Formula & Space group & System & Functional & Remark & Result \\
\hline
wurtzite ZnO & P63mc & F on O's site, charge +1, no free-carrier scattering, 1e20 defects/cm³, 300 K, relaxation-time approximation & HSE06 (partly with r2SCAN force constants) + T-matrix and Boltzmann transport & the same calculation in r2SCAN missed its lab check on dopants that give free carriers; the defect's scattering is probably a little low & phonon frequency at 50% cumulative lattice thermal conductivity 1.9 THz; MFP at the 50% point of the phonon thermal conductivity accumulation function 210 nm \\
decomposition of surface-bound CH$_{3}$CHNHCH$_{3}$ to surface-bound CH$_{3}$CNHCH$_{3}$ and hydrogen adatom on Ir(111) & - & - & rev-vdW-DF2 & this method missed its lab check & E$_{a}$ from the adsorbed reactant 0.46 eV \\
amorphous Ta$_{2}$O$_{5}$ surface with an OH density of 4.7 nm⁻² & - & reaction C4H12NOSi* + H* → C4H13NOSi at a full inhibitor layer of bis(dimethylamino)dimethylsilane (bound by SiMe2(NMe2)2 + H* → SiC4H12N* + C2H7N; 3.1 per nm²), 1.27 nm² periodic slab model & ωB97M-V//r2SCAN+rVV10 & r2SCAN+rVV10 missed its lab check on layers' densities and losses; one patch of a glass that a learned potential made; the slab has a lower form & barrier height 0.57 eV; ΔE$_{r}$ (products adsorbed on the surface) 0.52 eV; reaction energy ΔE, products fully separated 2.36 eV; energy required to desorb the gaseous product 1.84 eV \\
reaction HCl* → Cl* + H* on Si-terminated TiSi(210) (axes b < c < a) & - & - & harmonic transition-state theory on rev-vdW-DF2 & this method missed its lab check on barriers; the saddle is mainly another motion than the bond's breaking & log10 k$_{fwd}$ (s⁻¹) at 200 °C 12.8; log10 k$_{fwd}$ (s⁻¹) at 300 °C 12.8; log10 k$_{fwd}$ (s⁻¹) at 400 °C 12.8; 300 °C reverse rate constant per site at unit coverages, log10(k/s⁻¹) 2.6; log10 γ at 300 °C, γ = reaction probability per gas-surface collision 0.0 \\
isolated neutral K–La atom pair & - & lowest electronic state found, relative to the separated-atom limit & scalar-relativistic PBE0 & not checked against measurements & interatomic potential at 0.25 Å 10884.5 eV; interatomic potential at 0.3 Å 7014.7 eV; interatomic potential at 0.35 Å 4731.2 eV; interatomic potential at 0.4 Å 3330.1 eV; interatomic potential at 0.45 Å 2428.9 eV; interatomic potential at 0.5 Å 1807.6 eV \\
Y-doped wurtzite AlN with Y on 33.3% of cation sites & - & film orientation (0001), +2% biaxial strain, Al$_{32}$Y$_{16}$N$_{48}$ simulation cell, one quasi-random structure & LDA & the same calculation in r2SCAN+rVV10 missed its lab check & ε$_{xx}$^∞ (x ⊥ c) 5.64; ε$_{∞}$,∥ 5.75 \\
the aqueous cleavage of the Ge-N bond of Ge(OH)3-NHGeH3 (a cluster model of germanium oxynitride) by HF with H3O⁺ & - & 3 further explicit waters, etchant at 1 mol/L, its parts already together, associative path & LC-ωPBE-D3(BJ)/SMD//B3LYP-D4 & this method missed its lab check & activation free energy at 25 °C (largest rise from the reactants or any earlier minimum) 58.5 kJ mol⁻¹; lg(k/s⁻¹) per bond from Eyring theory at 25 °C and c(preassociated etchant) = 1 mol/L 2.5 \\
monoclinic ordered Hf$_{0.5}$Zr$_{0.5}$O$_{2}$ & No. 7 & Co$_{\mathrm{Hf}}$, μ$_{tot}$(q = 0) = 5 μB, μ$_{tot}$(q = -1) = 4 μB & HSE06 & the same atoms are lower as another defect; such values missed their lab check & emission bandwidth at 0 K for electron capture by a center of charge 0 0.52 eV \\
freestanding 6-cation-layer (100) slab cleaved from bulk C2/m β-Ga$_{2}$O$_{3}$ & - & planes indexed in a 12.2 × 3.0 × 5.8 Å lattice, (2×1) surface mesh, loading of 1 H$_{2}$O/35 Å² on each face & r2SCAN+rVV10 & not checked against measurements & ⟨q$_{Bader}$⟩ of cations in cation layer 1 (surface layer = 1, average of both faces) 1.93 e; ⟨q$_{Bader}$⟩ of cations in cation layer 2 (surface layer = 1, average of both faces) 1.96 e; ⟨q$_{Bader}$⟩ of cations in cation layer 3 (surface layer = 1, average of both faces) 1.96 e \\
the gas-phase dissociative electron attachment e⁻ + AlMe2(O2CH) → AlMe(O2CH)⁻ (rearranged) + CH3 & - & - & B2GP-PLYP-D3(BJ)//ωB97X-D3(BJ) & not checked against measurements & thermochemical threshold E$_{th}$(0 K) 2.54 eV \\
α-GeTe & R3m & interstitial Na, with the pure elements as reservoirs & rev-vdW-DF2 with HSE06 band edges & a lower state may be missing; not checked against measurements & energy of defect formation with the Fermi level at the gap centre 0.59 eV; energetically most favorable charge state, Fermi level halfway between VBM and CBM 1 e \\
amorphous phase of In-Ga-Zn-O with 2:3:1 cation stoichiometry & - & Ga atom (bonded to 5 O; 2.82 Å from the defect) at interstitial H (charge -1; as H on metal; nearest metals Zn at 1.6 Å, Ga at 1.9 Å, Zn at 2.3 Å, Ga at 2.8 Å and Ga at 3.0 Å) & r2SCAN & such values missed their lab check; a learned potential made the glass; usually not the lowest form at this charge & quadrupole interaction constant C_Q of the ⁷¹Ga nucleus 10.8 MHz; electric-field-gradient (EFG) asymmetry η 0.42 \\
surface reaction AlBr$_{2}$_ads → AlBr_ads + Br_ads on Al$_{3}$Sc(111), Al/Sc termination & - & - & r2SCAN+rVV10//rev-vdW-DF2 & this method puts whole depositions too far uphill & ΔE$_{rxn}$ (species adsorbed separately) -0.23 eV \\
the reaction Al(N(CH3)2)3Cl* → Al(N(CH3)2)3* + Cl* on Al-terminated RuAl(100) & - & - & harmonic transition-state theory on optB88-vdW//rev-vdW-DF2 & the same calculation in rev-vdW-DF2 missed its lab check on barriers & log10 k$_{fwd}$ (s⁻¹) at 200 °C 3.6; log10 k$_{fwd}$ (s⁻¹) at 300 °C 5.3; log10 k$_{fwd}$ (s⁻¹) at 400 °C 6.5; 300 °C reverse rate constant per site at unit coverages, log10(k/s⁻¹) 4.4 \\
amorphous InGaZnO$_{4}$ & - & Ga atom (neighbours O at 1.82, 1.86 and 1.87 Å; H at 1.60 Å; nearest metal Ga at 3.14 Å; 1.6 Å from the defect) at an O vacancy holding two H (charge 0; as two H on metals; the missing O was bonded to 1 In, 1 Ga and 1 Zn; nearest metals Ga at 1.8 Å, Zn at 2.2 Å, In at 2.3 Å, Zn at 2.8 Å and Ga at 3.6 Å) & HSE06 ΔSCF on r2SCAN geometries & not checked against measurements; a learned potential made the glass; includes a lasting rearrangement of the glass & XPS chemical shift ΔE$_{b}$ of the Ga 2p level relative to its mean in the defect-free film 0.27 eV \\
Ge-alloyed polar Pca2₁ Hf$_{0.5}$Zr$_{0.5}$O$_{2}$ with Ge on 18.8% of cation sites & - & fully relaxed, one Hf$_{13}$Zr$_{13}$Ge$_{6}$O$_{64}$ SQS, uniform shift-across (SA) switching path through Pbcm, O passing through the cation planes & LDA & not checked against measurements; the polar phase is strongly distorted & polarisation switching barrier 168.4 meV per formula unit; energy difference between the reversed and initial states at fixed dopant positions -16.7 meV per formula unit; half the switched polarization along c 93.6 μC cm⁻² \\
gaseous SnMe3F & - & name: fluorotrimethyltin & B2GP-PLYP-D3(BJ)//ωB97X-D3(BJ) & not checked against measurements; the ion is at best metastable; a dipole-bound anion wouldn't show in this basis & EA_adiab -0.24 eV \\
activated complex through which AlH(CH$_{3}$)$_{2}$ and BCl$_{3}$ exchange ligands in the gas phase to form AlH(CH$_{3}$)Cl and BCl$_{2}$CH$_{3}$ & - & along the singlet reaction coordinate & ωB97X-D3(BJ) & - & forming B–C bond length 2.47 Å; forming-bond B-C Mayer BO 0.23 \\
amorphous phase of In-Ga-Zn-O with 1:1:4 cation stoichiometry & - & In atom (neighbours O at 2.13, 2.14, 2.18, 2.25, 2.30 and 2.64 Å; nearest metal Zn at 2.88 Å; 4.76 Å from the defect) at an O vacancy (charge +1; the missing O was bonded to 1 Ga and 2 Zn; nearest metals Zn at 1.8 Å, Ga at 1.9 Å, Zn at 2.3 Å, Zn at 3.5 Å and Zn at 3.6 Å) & HSE06 on r2SCAN geometries & not checked against measurements; a learned potential made the glass; this method's Ga and In couplings were 30 to 70% too small in two measured radicals; the isotropic part lacks core polarization; this form is never the stable one in HSE06 & ¹¹⁵In Fermi contact hyperfine coupling 31.1 MHz; principal hyperfine parameter A$_{ii}$ of ¹¹⁵In (smallest in magnitude) 29.9 MHz; ¹¹⁵In hyperfine coupling tensor principal component (intermediate in magnitude) 30.1 MHz; ¹¹⁵In A-tensor principal value (largest by absolute value) 33.2 MHz \\
aqueous-phase Ge–Ge cleavage reaction of GeH(GeH$_{3}$)F-GeH$_{3}$ (a cluster model for Ge) with HF & - & 3 extra explicit H2O, [etchant] = 1 M, associative pathway & ωB97M-V/SMD//B3LYP-D4 & this method missed its lab check; ωB97M-V's barriers for Ge and SiGe are far above those from measured etch rates & electronic part (gas phase) of the Gibbs activation barrier at 25 °C 145.4 kJ mol⁻¹; solvation contribution to the Gibbs free energy of activation (implicit solvent, 25 °C) -50.5 kJ mol⁻¹; zero-point correction to the Gibbs free energy barrier at 25 °C 1.2 kJ mol⁻¹; thermal enthalpy contribution to the Gibbs free energy of activation at 25 °C 1.9 kJ mol⁻¹; entropic component of the activation free energy (−TΔS, 25 °C) 46.5 kJ mol⁻¹ \\
reaction RhCp(CO)2* → Rh(CO)2* + (Cp)* on Rh(111) precovered with 1.3 (Cp) per nm² & - & periodic surface cell of 1.57 square nanometres & rev-vdW-DF2 & this method missed its lab check on clean surfaces' barriers; DFT didn't follow the whole path & transition-state energy relative to the gas-phase reactant -2.70 eV \\
rearranged amorphous Si$_{3}$N$_{4}$ with NH$_{2}$ and NH groups & - & recoil ejection of NH from the surface, COM kick to NH along the outward normal, 2 N-Si bonds to slab, group's N at depth 2.12 Å from topmost atom, A$_{cell}$ = 1.16 nm², T = 0 K & r2SCAN molecular dynamics & not checked against measurements; a learned potential made the glass; the threshold for a recoil of one of its atoms alone could be quite different & E$_{th}$ for recoil ejection 10.3 eV; recoil threshold in units of the frozen-atom removal energy 1.40 \\
bare Mo(110) & - & reaction Mo(NMe2)4 → C8H23MoN4* + H* (by C-H scission; Mo(NMe2)4 = tetrakis(dimethylamido)molybdenum) at a full inhibitor layer of acetylacetone (enol) (bound by Hacac → C5H7O2* + ½ H2; 3.3 per nm²), 1.54 nm² cell, gas at 10 Pa & transition-state theory on optB88-vdW//r2SCAN+rVV10 & not checked against measurements; a product has no bond to the surface, and might desorb; an unconfirmed saddle; with estimated vibrations & base-10 logarithm of the reverse rate coefficient in s⁻¹ at 250 °C -0.2 \\
hexagonal GaN & - & N$_{\mathrm{Ga}}$, overall spin moment 0 μB when the defect charge is 0, 1 μB when it is -1, metastable arrangement when it is 0 & DD-r2SCAN & such values missed their lab check & vertical photoluminescence energy for electron capture at charge 0 0.66 eV; vertical defect-to-conduction-band transition energy, initial charge -1 2.31 eV; vertical PL energy, valence band hole captured by the defect at q = -1 1.38 eV; vertical photoionization energy for hole emission from charge state 0 3.03 eV \\